Computed values

When MgO (Fm-3m, cubic) (shear strain of +2.25% between the [001] and [110] directions) is calculated with PET-MAD-S 1.6 (machine-learned potential), the energy relative to the unstrained structure is 2.320 meV/atom and the τ is 3.549 GPa.
When half-Heusler LiZnN (-1.5% (111) biaxial strain) is calculated with GGA-PBEsol, the energy relative to the unstrained structure is 3.780 meV/atom and the mean in-plane normal stress in the tension-positive convention is -4.069 GPa.
We ran RPBE on CuAu-ordered GaAlAs2 (+2.4% (110) biaxial strain) and found that its energy relative to the unstrained structure is 8.842 meV/atom and its mean in-plane normal stress in the tension-positive convention is 2.303 GPa.
When rock-salt NaBr (Fm-3m, cubic) (uniaxially strained by -1% along [001]) is calculated with GGA-PBEsol, the energy relative to the unstrained structure is 0.573 meV/atom and the tension-positive uniaxial stress is -0.468 GPa.
When InAlP2 (P3m1, trigonal) ((0001) biaxial strain, ε∥ = -4.5%, ε⊥ = 0) is calculated with MACE-MPA-0 (machine-learned potential), the energy relative to the unstrained structure is 64.60 meV/atom and the mean in-plane normal stress in the tension-positive convention is -10.59 GPa.
We ran PET-OMat-S (machine-learned potential) on perovskite CsCdF3 (-1% (001) biaxial strain) and found that its energy relative to the unstrained structure is 1.240 meV/atom and its mean in-plane normal stress in the tension-positive convention is -1.073 GPa.
We ran rev-vdW-DF2 on GaAlP2 (P3m1, trigonal) (-1% (0001) biaxial strain) and found that its energy relative to the unstrained structure is 2.590 meV/atom and its mean in-plane normal stress in the tension-positive convention is -1.975 GPa.
When cubic Li2S (uniaxial ε_[111] = -3%, ε⊥ = 0) is calculated with GGA-PBEsol, the energy relative to the unstrained structure is 4.385 meV/atom and the tension-positive uniaxial stress is -2.855 GPa.